Calculated properties

r2SCAN predicts that CsRbLa2O4 [P-6m2] has a cell length a of 3.751 angstrom, a c lattice constant of 13.43 angstrom, a calculated density of 5.685 g/cm³, an average nearest-neighbor distance of 2.619 angstrom, a distance from rubidium to the closest atom in its first coordination shell of 3.001 angstrom and a d_max from Rb to its first coordination shell of 3.001 angstrom. HSE06 gives niobium diphosphide [C2/m] a computed band gap Eg of 0.00 eV. r2SCAN gives CdHgZn₂Te₄ [Cm] an average volume per atom of 31.8 Å^3/atom. PBEsol gives CsAgS [P6₃/mmc] a θD from elastic constants of 208.0 K.